Simulation summary

orpiment (As2S3), P substitutional on S, at (0.17, 0.1, 0.15) on a 4e lattice site
functional: r2SCAN+rVV10 with HSE06 band edges
number of unpaired electrons per defect of charge +1: 0.00
number of unpaired electrons per defect of charge 0: 1
number of unpaired electrons per defect of charge -1: 0.00

Ce2SiBr2 [R-3m]
functional: r2SCAN+rVV10
layer thickness between outermost atomic planes: 6.92 angstrom
layer strain upon isolation from the bulk: 0.0 %
interlayer d-spacing of the bulk: 9.93 angstrom
minimum interlayer atom–atom distance: 3.92 angstrom

Hf2GaC [R-3m], (0001) surface, ending in Ga over Hf and, on the other side, ending in Hf over C
functional: DFT-r2SCAN
average surface energy of the two slab faces: 2.16 J m-2
directionally averaged mean tensile surface stress f: 2.8 N/m

BaB2Se6 [Cmce], F on Se's site, site 16g at 0.21 0.19 0.59
functional: r2SCAN with HSE06 band edges
number of unpaired electrons per defect of charge +1: 0.00
number of unpaired electrons per defect of charge 0: 1
number of unpaired electrons per defect of charge -1: 0.00

Ge, pair made of B on a lattice site and As on a lattice site
functional: DFT-HSE06
M_tot (q = 0): 0 μ_B

CsTmZnSe3 [Cmcm], Cs on Tm's site
functional: r2SCAN+rVV10 with HSE06 band edges
remark: further charges may be stable; 4f levels left out
trap level Et − Ev (-1/-2): 1.25 eV
trap depth Ec − Et (-1/-2): 1.82 eV

high-temperature monoclinic BiPO4(101), outermost layer O, subsurface O and BiP
functional: DFT-r2SCAN
displacement of surface oxygen atoms away from the middle of the slab: -0.32 angstrom

HfFe2Si2(010) [No. 57], outermost layer Fe, subsurface Si
functional: DFT-r2SCAN
direction-averaged surface stress (tensile positive): 1.4 N/m